As2Ga4InN2Sb in Cm, no. 8 / r2SCAN / formation energy from the elements -0.21 eV/atom
CoNbO3 in R-3 / r²SCAN+rVV10 (remark: not the ground state) / formation energy from the elements -2.15 eV/atom
C3Si5 in R3m, no. 160 / optB88-vdW (remark: doubtful: it includes the strain energy of another functional's geometry) / formation energy from the elements 0.05 eV/atom
AlCa2O6Ta in Fm-3m, no. 225 / r²SCAN+D3(BJ) / formation energy from the elements -3.36 eV/atom
AsLa6Sb2Te3 in C2/m, no. 12 / N12 / formation energy from the elements -1.42 eV/atom
Al2Se5Zn2 in P-3m1, no. 164 / r2SCAN (remark: doubtful: it includes the strain energy of another functional's geometry) / formation energy from the elements -0.81 eV/atom
ordered Cd0.4Zn0.6S0.8Se0.2 in R3m, no. 160 / BLYP+D3(BJ) (remark: doubtful: it includes the strain energy of another functional's geometry) / formation energy from the elements -0.83 eV/atom
AgPdTi4Zr6 in I4/mmm, no. 139 / r2SCAN / formation energy from the elements -0.09 eV/atom
BiSSc in P4/nmm, no. 129 / HSE06 / formation energy from the elements -1.03 eV/atom
GaHg3Sr in I4mm, no. 107 / HSE06 / formation energy from the elements -0.36 eV/atom
CHfMo2N2 in I4mm, no. 107 / MACE-MPA-0 (machine-learned potential) / formation energy from the elements -0.74 eV/atom
Ag2Ca3Zn in P4/mmm, no. 123 / r2SCAN / formation energy from the elements -0.26 eV/atom
C2Zr3 in P-3m1, no. 164 / rev-vdW-DF2 / formation energy from the elements -0.84 eV/atom
ordered Ba0.5Sr1.5MgAs2 in Cm, no. 8 / WC (remark: doubtful: it includes the strain energy of another functional's geometry) / formation energy from the elements -1.06 eV/atom
Cd3SnTe4 in I-42m, no. 121 / r2SCAN / formation energy from the elements -0.39 eV/atom
AsCaPt in P-6m2, no. 187 / PBEsol / formation energy from the elements -1.00 eV/atom
magnesium thioaluminate (MgAl2S4) in P-42m, no. 111 / LDA / formation energy from the elements -1.28 eV/atom
ordered Cs0.5Rb0.5AuClF2 in Cm, no. 8 / PBEsol+D3(BJ) / formation energy from the elements -1.47 eV/atom
InO2Sb in P63/mmc, no. 194 / PBEsol / formation energy from the elements -1.23 eV/atom
SnPb4Se4Te in R3m / LDA / formation energy from the elements -0.46 eV/atom
nitrate of potash-III / r2SCAN / formation energy from the elements -1.07 eV/atom [measured: KNO3 (niter, Pnma): formation enthalpy = -117.76 kcal/mol (298 K)]
BiCoTe in Pmn21, no. 31 / RPA@r²SCAN / formation energy from the elements -0.13 eV/atom
ordered Zn0.5Hg0.5Se in Cm, no. 8 / PBEsol / formation energy from the elements -0.41 eV/atom
ordered Cs0.5Rb0.5NaZr0.5Ti0.5O3 in Amm2, no. 38 / LDA (remark: doubtful: it includes the strain energy of another functional's geometry) / formation energy from the elements -2.77 eV/atom